Calculated properties

[DFT-PBEsol] Rh8IrAg3Zn12 (space group I4/mmm, No. 139): formation energy from the elements = -0.3 eV/atom
[DFT-HSE06] RbIrO2 (space group R-3m): calculated E_gap = 3.3 eV
[DFT-r2SCAN] Li2AuF5 (space group P-1, No. 2): r2SCAN high-frequency relative permittivity = 2.45
[DFT-PBE] Pt2ZrGa (space group P63/mmc, No. 194): G = 60.3 GPa, Young's modulus = 162 GPa
[DFT-r2SCAN] Cs2AgF6 (space group Cmcm, No. 63): formation energy from the elements = -2.0 eV/atom
[DFT-HSE06] R-Nb2O5 (space group C2/m): calculated E_gap = 3.7 eV; vs measured: Nb2O5 (phase not stated): band gap 3.4 eV (n-type)
[DFT-r2SCAN] Ba3CoFeO7 (space group I4mm, No. 107) (remark: the magnetic order is undecided): magnetic moment per atom = 0.6 μ_B/atom
[DFT-HSE06] NaSrRe3O12 (space group P63/m): magnetic moment per atom = 0.0 μ_B/atom
[DFT-r2SCAN] H30Si14C6O25 (space group R-3): mass density = 1.29 g/cm3, ΔE vs. competing phases = 15 meV atom⁻¹, cohesive energy Ec = 4.96 eV/atom
[r2SCAN+U] RbFe2F7 (space group P4/mmm, No. 123): mass density = 3.56 g/cm3, ΔE vs. competing phases = 9 meV atom⁻¹
[DFT-HSE06] K2Pd3O4 (space group Fddd, No. 70): calculated E_gap = 2.7 eV
[DFT-r2SCAN] CeMgW2B8 (space group Amm2, No. 38): calculated E_gap = 0.1 eV
[DFT-r2SCAN] MnFeBeSi (space group I-4m2): cell volume per atom = 10 Å³ per atom
[the free ion's multiplets] SmZrF7 (space group P21): theoretical free-ion effective moment per f ion at 300 K = 1.6 μB
[DFT-r2SCAN] CeNiSb (space group P63/mmc): mass density = 7.71 g/cm3, ΔE vs. competing phases = 40 meV atom⁻¹, cohesive energy Ec = 4.63 eV/atom, Fermi-level density of states = 0.43 per eV per atom
[DFT-r2SCAN] ThTi2Si2C (space group P4/mmm): cell volume per atom = 16 Å³ per atom